CCSD(T)//ωB97X-D3(BJ) gives the gas-phase dissociation SiMe3(nPr) → SiMe2(nPr) + CH3 (remark: not checked against measurements) a dissociation energy at 0 K of 3.96 eV.
PBEsol molecular dynamics gives one impact of a neutral 5 eV Ar atom on (0001)-oriented graphite (incident at 60° from the normal, on a line that passes 1.79 Å from C at the top and 1.37 Å from C at the top, slab at 0 K) (remark: not checked against measurements; one trajectory, not a mean) an exit energy of the reflected Ar of 3.84 eV and an E_f/E_i of the scattered Ar of 76.9 %.
binary-encounter-Bethe (BEB) theory on Hartree-Fock orbitals with an ωB97M-V threshold predicts that gaseous ScCp (name: (cyclopentadienyl)scandium) (remark: not checked against measurements; Hartree-Fock's electronic state may differ from DFT's) has an ionization rate constant K_iz for Maxwellian electrons at T_e = 2 eV of 3.8e-15 m³/s, an ionization rate constant K_iz for Maxwellian electrons at T_e = 3 eV of 1.4e-14 m³/s, an ionization rate constant K_iz for Maxwellian electrons at T_e = 5 eV of 4.7e-14 m³/s and an ionization rate constant K_iz for Maxwellian electrons at T_e = 10 eV of 1.5e-13 m³/s.
r²SCAN+rVV10 gives a free-standing wurtzite (P6_3mc) AlN(0001) slab with 4 cation layers (2×2 cell, with 1 × (N³⁻ added on the positive face and N³⁻ taken off on the negative face) per 33 Å² cell) (remark: not checked against measurements) a mean cation–N bond length for 3-coordinate N on the positively polarized surface of 1.91 Å, an average Bader charge of N_3c on the P+ surface of -2.11 e, a mean cation–N bond length for 4-coordinate N on the positively polarized surface of 1.91 Å and an average Bader charge of N_4c on the P+ surface of -2.40 e.
scalar-relativistic r²SCAN gives an isolated Li⁰–Ir⁰ atom pair (lowest electronic state found, positive if the Ir end is positive) an electric dipole moment at an internuclear distance of 0.125 Å of 0.50 D, an electric dipole moment at an internuclear distance of 0.15 Å of 0.55 D, an electric dipole moment at an internuclear distance of 0.2 Å of 0.69 D, an electric dipole moment at an internuclear distance of 0.25 Å of 0.85 D, an electric dipole moment at an internuclear distance of 0.3 Å of 1.05 D and an electric dipole moment at an internuclear distance of 0.35 Å of 1.25 D.
LAK on r²SCAN geometries predicts that a Ga atom (bonded to 4 O; 3.62 Å from the defect) at an O vacancy (charge +2; the missing O was bonded to 1 In, 1 Ga and 2 Zn; nearest metals Zn at 2.0 Å, Ga at 2.1 Å, Zn at 2.1 Å, In at 2.9 Å and Zn at 3.1 Å) in amorphous InGaZnO4 with a low mass density of 4.75 g cm⁻³ (remark: such values missed their lab check; a learned potential made the glass) has a ⁷¹Ga quadrupolar coupling constant C_Q of -32.0 MHz.
PBEsol gives Al-for-Rh substitution at the Σ5 (310)[001] symmetric tilt grain boundary in RhAl of CsCl type (one antisite atom per 0.84 nm²) (remark: not checked against measurements) an impurity segregation energy at the most favourable site with respect to a substitutional lattice site in bulk RhAl (negative = exothermic) of -2.00 eV.
PBEsol on HSE06 geometries predicts that a Ti–vacancy defect pair (Ti_{Si}–v_{Si}) in 4H-SiC (4H polytype, charge -3, spin 1/2, on the hexagonal site of Si and the quasi-cubic site of Si, about C1 symmetry, nucleus: C with 3 Si at 1.83 Å, with the most spin) has a ¹³C isotropic hyperfine parameter a_iso of 89.6 MHz, a b(¹³C) (where A∥ = a + 2b) of 48.2 MHz and a Voronoi spin population of the atom of 0.549 electrons.